DFT-HSE06 gives a (10-10) film of Al1 In1 Pt4 Y2 (≈8-Å-thick layer) a density of states N(E) averaged over approximately EF ± 0.2 eV of 0.392 states/eV per atom. DFT-HSE06 gives the (101̄0) facet of Al3 Cr1 La2 in P6₃/mmc, hexagonal (14.8 Å thick film) a density of states N(E) averaged over approximately EF ± 0.2 eV of 0.442 states/eV per atom, a spin polarization around the Fermi energy of 4.75 % and a highest spin moment of any atom of 3.972 μB. mBEEF predicts that the (010) facet of Ag1 La2 Si1 in P2₁/m, monoclinic (8.8 Å thick film) has a density of states N(E) averaged over approximately EF ± 0.2 eV of 0.952 states/eV per atom. mBEEF predicts that La2 Mg1 Zn1 in P4/mmm, tetragonal has a density of states N(E) averaged over approximately EF ± 0.2 eV of 0.921 states/eV per atom and an average Fermi velocity of 3.106 10⁵ m/s. HISS gives the (100) facet of Se5 Si1 Y5 in C2/m, monoclinic (12.1 Å thick film) a density of states N(E) averaged over approximately EF ± 0.2 eV of 0.246 states/eV per atom. HSEsol predicts that the (100) facet of Fe3C-type Pt₃Si (5.5 Å thick film) has a density of states N(E) averaged over approximately EF ± 0.2 eV of 0.480 states/eV per atom. DFT-PBEsol predicts that the (101̄0) facet of Ge3 Y2 Zn6 in P6̄2m, hexagonal (6.5 Å thick film) has a density of states N(E) averaged over approximately EF ± 0.2 eV of 0.444 states/eV per atom. DFT-r2SCAN predicts that the (101̄0) facet of Au1 Ni1 Sn6 in R3̄, rhombohedral (5.5 Å thick film) (remark: doubtful) has a density of states N(E) averaged over approximately EF ± 0.2 eV of 0.489 states/eV per atom. HISS predicts that the (112̄0) facet of Ni2 Ru1 Si4 W2 in P3m1, trigonal (3.9 Å thick film) (remark: doubtful: the average over energy may be far from the value at the Fermi level itself, and can even change the other way) has a density of states N(E) averaged over approximately EF ± 0.2 eV of 0.315 states/eV per atom. DFT-PBEsol gives the (100) facet of Ca1 P1 Zr1 in P4/nmm, tetragonal (10.3 Å thick film) a density of states N(E) averaged over approximately EF ± 0.2 eV of 0.650 states/eV per atom. AM05 gives the (101) facet of Au1 Ni3 Zn2 in P4/mmm, tetragonal (8.0 Å thick film) a density of states N(E) averaged over approximately EF ± 0.2 eV of 0.675 states/eV per atom. DFT-HSE06 predicts that a (100) film of Ni1 Pt2 W1 (~10 Å slab cut parallel to {110} of the tetragonal parent structure, with Mn occupying the outermost Ni sites) has a density of states N(E) averaged over approximately EF ± 0.2 eV of 0.451 states/eV per atom, a spin polarization around the Fermi energy of -8.42 % and a highest spin moment of any atom of 4.492 μB. r2SCAN+SOC gives F6 Hg1 Na1 Rb2 in I4/m, tetragonal a density of states N(E) averaged over approximately EF ± 0.2 eV of 0.793 states/eV per atom. DFT-HSE06 gives Co2Pt2Cu in Imm2 a density of states N(E) averaged over approximately EF ± 0.2 eV of 0.339 states/eV per atom, a spin polarization around the Fermi energy of -22.71 % and a highest spin moment of any atom of 2.332 μB. DFT-r2SCAN predicts that C3 Ta1 Ti2 in P3̄m1, trigonal has a density of states N(E) averaged over approximately EF ± 0.2 eV of 0.242 states/eV per atom. PBEsol+SOC predicts that Co1 Ni3 in R3̄m, rhombohedral has a density of states N(E) averaged over approximately EF ± 0.2 eV of 1.232 states/eV per atom, a highest spin moment of any atom of 1.649 μB and a maximum absolute local orbital moment of 0.068 μB. Measurements on Co1 Ni3 (Fm-3m) find an ordered moment of 1.9 μB (for Co, neutron diffraction). DFT-PBEsol gives the (112̄0) facet of Al3 Pt4 Sc1 in R3̄m, rhombohedral (10.7 Å thick film) a density of states N(E) averaged over approximately EF ± 0.2 eV of 0.377 states/eV per atom. r2SCAN+SOC gives the (0001) surface of PtCu3 in P63/mmc (4.2 Å film) (remark: doubtful) a density of states N(E) averaged over approximately EF ± 0.2 eV of 0.460 states/eV per atom. DFT-r2SCAN gives the (101̄0) facet of Se1 Si1 Y2 in R3̄m, rhombohedral (3.5 Å thick film) a density of states N(E) averaged over approximately EF ± 0.2 eV of 0.535 states/eV per atom. TM gives the (101̄0) facet of Cr1 Ir2 in P6̄2m, hexagonal (6.2 Å thick film) a density of states N(E) averaged over approximately EF ± 0.2 eV of 1.245 states/eV per atom, a spin polarization around the Fermi energy of 19.68 % and a highest spin moment of any atom of 2.500 μB. BLYP predicts that the (100) facet of C1 P1 Zr3 in Cmcm, orthorhombic (6.9 Å thick film) has a density of states N(E) averaged over approximately EF ± 0.2 eV of 0.819 states/eV per atom. optB88-vdW gives the (010) facet of Ge1 V5 in Cmmm, orthorhombic (18.4 Å thick film) a density of states N(E) averaged over approximately EF ± 0.2 eV of 1.118 states/eV per atom. r2SCAN+SOC gives the (100) facet of Ag1 Au2 Pd6 in C2/m, monoclinic (8.4 Å thick film) a density of states N(E) averaged over approximately EF ± 0.2 eV of 1.286 states/eV per atom. DFT-r2SCAN predicts that Ge3 Mo2 in C2/m, monoclinic has a density of states N(E) averaged over approximately EF ± 0.2 eV of 0.483 states/eV per atom.